Compound; Case; Method; Shortest Ga-Mo distance from the solute [Å]; Bader charge of the Ga solute [e]; Voronoi volume of the Ga solute [Å³]
Ga at the Σ19 (116)[1-10] symmetric tilt grain boundary in bcc Mo; most stable site, one solute atom per 0.61 nm²; DFT (r2SCAN); 2.59; -0.48; 14.5